amorphous InGaZnO₄ cooled from the melt at 3 K/ps, Zn atom (bonded to 4 O; 2.32 Å from the defect) at interstitial H (charge -1; as a hydroxyl; nearest metals Zn at 2.3 Å, Zn at 2.6 Å, Zn at 2.6 Å, In at 2.7 Å and Zn at 2.9 Å) by LAK on r2SCAN geometries (remark: such values missed their lab check; a learned potential made the glass; metals trap two of the electrons, and in HSE06 such forms are almost never as stable as charge +1; includes a lasting rearrangement of the glass) => ⁶⁷Zn quadrupole coupling constant (C_Q) 11.2 MHz